Simulation summary

r2SCAN meta-GGA run on InGaZnO₄ (amorphous, quench rate = 3 K/ps), O atom (bonded to 2 In and 2 Ga at 1.99 to 2.24 Å), no defects, quench #8 (remark: such values missed their lab check; a learned potential made the glass; the sign means little, as η is near 1) finished: electric quadrupole coupling constant C_Q of the O-17 nucleus = -1.95 MHz, asymmetry ηQ of the quadrupole coupling tensor = 0.93